{"formula": "rhombohedral Ca4Sn2Zn", "sg": "No. 166", "xc": "HSE06", "computed gap between filled and empty levels [eV]": 0.000}
{"formula": "monoclinic LiO6RuSc2", "sg": "No. 14", "xc": "optB88-vdW", "remark": "not the ground state", "computed gap between filled and empty levels [eV]": 0.000}
{"formula": "Cu2CdGeTe4", "sg": "I-42m", "case": "Pd substituting for Cu, 1 in 8", "xc": "r2SCAN+rVV10", "computed gap between filled and empty levels [eV]": 0.000}
{"formula": "orthorhombic ordered AlP0.75As0.25", "sg": "No. 25", "case": "neutral V_Al (next to 4 P), supercell size: 32 atoms", "xc": "DD-r2SCANH", "computed gap between filled and empty levels [eV]": 0.945, "net spin moment of the cell [μB]": 3, "largest spin moment on one atom [μB]": 0.413}
{"formula": "Na3Ca3InP4", "sg": "P63mc", "case": "neutral Ca vacancy, 44-atom cell", "xc": "HSE06", "computed gap between filled and empty levels [eV]": 0.000}
{"formula": "triclinic AsBiNiO5", "sg": "No. 2", "case": "neutral V_Bi, supercell size: 32 atoms", "xc": "HSE06", "computed gap between filled and empty levels [eV]": 1.536, "net spin moment of the cell [μB]": 5, "largest spin moment on one atom [μB]": 1.745}
{"formula": "tetragonal ordered Ge0.25Si0.75", "sg": "No. 115", "case": "Co_Si (site 3 of 4), 1/24 substitution", "xc": "B3PW91", "computed gap between filled and empty levels [eV]": 0.000, "net spin moment of the cell [μB]": 1, "largest spin moment on one atom [μB]": 1.294}
{"formula": "tetragonal Ba2CuO6Te", "sg": "No. 139", "case": "Se_Te, 1/4 substitution", "xc": "TM", "computed gap between filled and empty levels [eV]": 0.000}
{"formula": "monoclinic BrClHNa", "sg": "No. 8", "case": "Te_Br, 1/9 substitution", "xc": "RS-DDH", "computed gap between filled and empty levels [eV]": 3.574, "net spin moment of the cell [μB]": 1, "largest spin moment on one atom [μB]": 0.612}
{"formula": "Mg3V2O8", "sg": "Cmce", "case": "W substituting for V, 1 in 4", "xc": "HISS", "computed gap between filled and empty levels [eV]": 3.489, "net spin moment of the cell [μB]": 1, "largest spin moment on one atom [μB]": 0.792}
{"formula": "orthorhombic Al5GaP3Sb3", "sg": "No. 25", "case": "N_P (site 2 of 2), 1/6 substitution", "xc": "r2SCAN+rVV10", "computed gap between filled and empty levels [eV]": 0.000}
{"formula": "trigonal Mg3Nb6O11", "sg": "No. 164", "case": "Rh_Mg (4-fold site), 1/6 substitution", "xc": "SOGGA", "computed gap between filled and empty levels [eV]": 0.020}
{"formula": "orthorhombic CdCu2S4Sn", "sg": "No. 31", "case": "Zn_Cd, 1/4 substitution", "xc": "PBE0", "computed gap between filled and empty levels [eV]": 1.968}
{"formula": "monoclinic O5Ti2V", "sg": "No. 15", "xc": "MS0", "computed gap between filled and empty levels [eV]": 0.000}
{"formula": "Hg2ZnTe3", "sg": "P3m1", "xc": "OFR2", "computed gap between filled and empty levels [eV]": 0.000}
{"formula": "AsP3", "case": "Te_As in a sheet, 1/12 substitution", "xc": "PBEsol", "computed gap between filled and empty levels [eV]": 0.344}